Simulation summary

Ga (space group Cmce), -3.6% biaxial strain in the (001) plane, other dimensions held by SevenNet-0 (machine-learned potential) (remark: doubtful: it relaxed to a cell whose proportions differ from the given one's by over 8%) => energy relative to the unstrained cell 16.28 meV/atom, mean in-plane stress, positive in tension -4.050 GPa
PdN₆H₁₂O₄ (space group #12), +2.4% (001) biaxial strain by r2SCAN+rVV10 => longest distance from H to its first shell of neighbours 1.018 Å, strain normal to the (001) plane -2.188 %